DFT results

| Formula | Symmetry | System | Functional | Remark | Formation enthalpy [eV] |
|---|---|---|---|---|---|
| Ag2AuGaF6 | C2/m | neutral Cu interstitial, 30-atom cell, from the pure elements | SevenNet-l3i5 (machine-learned potential) | - | 0.49 |
| sodium barium gallium fluoride NaBaGaF6 | P312 | neutral O interstitial, 27-atom host supercell, chemical potentials taken from the elemental phases | optB88-vdW | doubtful: it includes the strain energy of another functional's geometry | 1.93 |
| Ti-Pd compound Ti3Pd4 | R-3 | neutral Pd vacancy (14-fold site), 28-site supercell, μ_Ti at the Ti-rich limit | r2SCAN | - | 0.64 |
| HfNb5C4 | P-1 | neutral Hf interstitial, 30-atom cell, from the pure elements | PBEsol | doubtful: it relaxed to a cell whose proportions differ from the given one's by over 8% | 4.73 |
| tantalum niobium carbide Ta4Nb2C3 | P3m1 | neutral B interstitial, 36-atom host supercell, chemical potentials taken from the elemental phases | r2SCAN | - | -0.24 |
| MgCu6Si2 | P4/mmm | neutral Mg vacancy, 36-atom cell, from the pure elements | r2SCAN | - | 1.80 |
| double perovskite Ca2CoTeO6 | - | neutral Ca on the Co site, 40-atom host supercell, chemical potentials taken from the elemental phases | PBEsol | - | -4.83 |
| Y-Ni-Al compound Y2NiAl8 | P4/mmm | neutral Al vacancy (site 2 of 3), 33-atom host supercell, chemical potentials taken from the elemental phases | PET-OMat-S (machine-learned potential) | - | 1.51 |